Calculated properties

crystal	symmetry	system	method	remark	result
monoclinic WMoS2Se2	Cm	two-dimensional structure, 2 layers	GLLB-SC	-	hole mass (harmonic mean over directions) 1.119 m_e
MgScGaO4	R3m	-	DFT-PBEsol	-	hole mass (harmonic mean over directions) 1.454 m_e; shear modulus (Hill average) 67.81 GPa; Young's modulus (Hill average) 179.1 GPa; elastic constant C11 264.1 GPa; elastic constant C12 137.5 GPa
monoclinic Ba2MnO3	C2/c	-	DFT-PBE	not the ground state; doubtful	hole mass (harmonic mean over directions) 3.828 m_e
Al3InO6	R3	-	DFT (LDA)	-	hole mass (harmonic mean over directions) 2.046 m_e; shear modulus (Hill average) 123.8 GPa; Young's modulus (Hill average) 314.6 GPa; highest zone-centre vibration of the computed cell 719.3 cm⁻¹; energy of mixing from In2O3 and Al2O3 in the R-3c structure 50.09 meV/atom; Poisson's ratio (Hill average) 0.270